DFT results

| Formula | Symmetry | System | Method | Remark | Reciprocal of the direction-averaged inverse hole effective mass [m₀] |
|---|---|---|---|---|---|
| ordered GaTe0.5S0.5 | No. 160 | uniaxial strain ∥ [1-100]: -1% | rev-vdW-DF2 | doubtful | 0.363 |
| stannic oxide (SnO2) | No. 180 | - | DFT (LDA) | doubtful | 6.040 |